Calculated properties

* HfO2 (polar orthorhombic Pca2₁) doped with Mg on 3.12% of the cation sublattice and charge-balanced by vacancies on 1.56% of O sites, uniform switching with polar-spacer interchange, (111) film, ε_biax = +3%, one quasirandom Hf31MgO63 cell: DFT (r2SCAN) (remark: not checked against measurements; another path to the same state is lower) switching barrier E_b 25.9 meV per formula unit
* Hf0.5Zr0.5O2:C (Pca2₁, C on 3.12% of cation sites), fully relaxed at zero stress, one Zr16Hf15CO64 special quasirandom structure, uniform switching path that exchanges the polar and spacer layers: DFT-PBEsol (remark: not checked against measurements) switching barrier E_b 77.9 meV per formula unit, energy difference between the reversed and initial states at fixed dopant positions 55.7 meV per formula unit, ½ΔP on switching, c-axis component 47.7 μC/cm²
* Pca2₁ HfO2 with Ca on 6.25% and Mo on 6.25% of the cation sites, zero stress, single Hf28Ca2Mo2O64 SQS, homogeneous polarization switching via the tetragonal phase: DFT-PBEsol (remark: not checked against measurements) switching barrier E_b 39.7 meV per formula unit, energy difference between the reversed and initial states at fixed dopant positions -8.1 meV per formula unit, ½ΔP on switching, c-axis component 53.5 μC/cm²
* Hf0.5Zr0.5O2:Ce (Pca2₁, Ce on 25% of cation sites), no applied stress, one quasirandom Hf12Zr12Ce8O64 supercell, single-domain homogeneous reversal, Pbcm-mediated, O crossing from one side of the cation planes to the other: HSE06 on r2SCAN+rVV10 geometries (remark: not checked against measurements) switching barrier E_b 169.3 meV per formula unit
* GaN (wurtzite), In content 33.3% of cation sites, ε = +1% (biaxial), (0001) film, Ga32In16N48 SQS supercell, collective wurtzite-to-wurtzite inversion via the layered-hexagonal geometry: DFT (r2SCAN) (remark: not checked against measurements) switching barrier E_b 465.8 meV per formula unit, energy difference between the reversed and initial states at fixed dopant positions 0.2 meV per formula unit, ½ΔP on switching, c-axis component 119.4 μC/cm²
* HfO2 (polar orthorhombic Pca2₁) doped with Sr on 3.12% of the cation sublattice and charge-balanced by vacancies on 1.56% of O sites, uniform switching with polar-spacer interchange, (001) film, ε_biax = +1%, one quasirandom Hf31SrO63 cell: HSE06 on r2SCAN+rVV10 geometries (remark: not checked against measurements; may be too low, as this method's own top may lie elsewhere) switching barrier E_b 23.4 meV per formula unit
* ZrO2 (polar orthorhombic Pca2₁) doped with Fe on 6.25% of the cation sublattice and charge-balanced by vacancies on 1.56% of O sites, zero stress, single Zr30Fe2O63 SQS, homogeneous polarization switching via the tetragonal phase: DFT (LDA) (remark: not checked against measurements) switching barrier E_b 35.0 meV per formula unit, energy difference between the reversed and initial states at fixed dopant positions 26.4 meV per formula unit, ½ΔP on switching, c-axis component 50.2 μC/cm²
* ZrO2:Ge (Pca2₁, Ge on 6.25% of cation sites), film orientation (001), biaxial strain -1%, one Zr30Ge2O64 SQS, switching path: uniform, via Pbcm, oxygen through the cation planes: DFT-PBEsol (remark: not checked against measurements) switching barrier E_b 136.7 meV per formula unit, energy difference between the reversed and initial states at fixed dopant positions 0.4 meV per formula unit, ½ΔP on switching, c-axis component 74.7 μC/cm²
* polar orthorhombic (Pca21) HfO2 with Ba on 9.38% of the cation sites and compensating vacancies on 4.69% of the O sites, stress-free, one quasi-random Hf29Ba3O61 cell, uniform polarization reversal through the tetragonal structure: HSE06 on r2SCAN+rVV10 geometries (remark: not checked against measurements; a more distorted form of the stress-free polar phase is lower; the tetragonal structure is no minimum here, so the path may pass by others) switching barrier E_b 53.5 meV per formula unit
* polar orthorhombic HfO2 (space group Pca2₁), (001) film, -3% biaxial strain, homogeneous switching via the tetragonal phase: HSE06 on r2SCAN+rVV10 geometries (remark: not checked against measurements) switching barrier E_b 82.9 meV per formula unit
* wurtzite AlN with B on 16.7% of the cation sites, with the dopants confined to every second basal plane, stress-free, Al40B8N48 cell, lowest unconstrained path found for polarization reversal in 48 formula units: HSE06 on r2SCAN+rVV10 geometries (remark: not checked against measurements) switching barrier E_b 78.6 meV per formula unit
* Al0.83Sc0.17N (wurtzite), La content 16.7% of cation sites, stress-free, one Al32Sc8La8N48 SQS, most favourable unconstrained ferroelectric reversal path identified in a cell of 48 f.u.: DFT (LDA) (remark: not checked against measurements; the path passes a structure below both polar states) switching barrier E_b 17.9 meV per formula unit